Within r2SCAN, a randomly substituted solid solution of Ti₀.₅Cr₁.₅GeC [No. 194] is found to have a mean absolute spin magnetic moment within Cr atomic spheres of 1.88 μB, a mean absolute spin magnetic moment within Ti atomic spheres of 0.08 μB and a mean absolute spin magnetic moment within Ge atomic spheres of 0.06 μB.

Ti migration by the interstitial mechanism in ZrSiO4 (zircon-type, charge +4) was studied in RPA+ on HSE06's orbitals (remark: In r2SCAN a form with the displaced host atom further from the guest, or the host further rearranged, lies up to 0.6 eV below the lowest compact form; this method missed its lab check), where its migration barrier along [0 0 1] equals 0.67 eV.